DFT results

r²SCAN+rVV10 gives Mo on Bi's site in rhombohedral Bi2Te3 (R-3m) a Mo–Te nearest-neighbour bond length for charge 0 of 2.84 Å and a Mo dopant offset from the lattice site at q = 0 of 0.24 Å.